Computed values

Formula	System	Theory	Remark	Result
α-cristobalite SiO2(101) with 4.9 single silanols per nm²	reaction O-SiH(NMe2)2* + OH → O-SiH(NMe2)(OH)* + NMe2 (ligand's substitution by a radical; following O-H* + SiH(NMe2)3 → O-SiH(NMe2)2* + HNMe2; the grafted Si is bonded to one O of the surface), 1.63 nm² cell	transition-state theory on rev-vdW-DF2//r2SCAN+rVV10	not checked against measurements; a higher saddle may lie on the way; an electron probably moves, or a bond changes, on adsorption; the products lie above the transition state; the surface has already gained unpaired spins	log10 of the rate constant of crossing the barrier in s⁻¹ (from the adsorbed state, 100 °C) 10.0; log10 of the rate constant of crossing the barrier in s⁻¹ (from the adsorbed state, 200 °C) 10.7; log10 of the rate constant of crossing the barrier in s⁻¹ (from the adsorbed state, 300 °C) 11.1; log10 of the rate constant of crossing the barrier in s⁻¹ (from the adsorbed state, 400 °C) 11.5
β-Si3N4(0001) slab capped with 6.0 NH2/nm² and 6.0 NH/nm²	etch step (*N)2(*NH)Si(CH3) + HF(g) + H2O(g) → (*N)2SiF(CH3)···*NH2 + H2O(g) (HF adding across the Si-N back bond (to *NH), with H2O as the proton's relay), lateral cell size: 1.50 nm²	transition-state theory on HSE06-D3(BJ)//r2SCAN+rVV10 with a ωB97M-V cluster correction	r2SCAN+rVV10 missed its lab check on barriers; a proton is already shared or passed in the adsorbed state; the products lie above the transition state	log10 of the rate constant of crossing the barrier in s⁻¹ (from the adsorbed state, 25 °C) -10.3; log10 of the rate constant of crossing the barrier in s⁻¹ (from the adsorbed state, 250 °C) -0.9; log10 of the rate constant of crossing the barrier in s⁻¹ (from the adsorbed state, 600 °C) 4.1